Computed values

rev-vdW-DF2 run on Al(N(CH3)2)3Cl on the Al termination of Ni2Al3(10-11) (remark: this method missed its lab check) finished: formation energy with Al(s), CH4(g), NH3(g), HCl(g) and H2(g) as reference species = 0.10 eV
TASK run on Ga vacancy near the interface of SiO2 on the polar faces of Al0.25Ga0.75N, 1.2-Å depth in Al0.25Ga0.75N relative to interface 2, (000-1) (N-polar) Al0.25Ga0.75N face adjoining SiO2, bonded to 4 N atoms (remark: one site in one model; the defect moves or rebonds away from this site; includes a wider rearrangement of the stack; not converged with the cell's size; the same calculation in HSE06 missed its lab check) finished: +3/+2 CTL relative to the Al0.25Ga0.75N VBM = 0.81 eV, +1/-2 CTL relative to the Al0.25Ga0.75N VBM = 1.37 eV